First-principles data

Crystal & Symmetry & Method & γ$_{surf}$ [J/m2] \\
\hline
(1 1 1) SrPbO$_3$ surface & P$\bar{1}$ & r2SCAN & 0.71 \\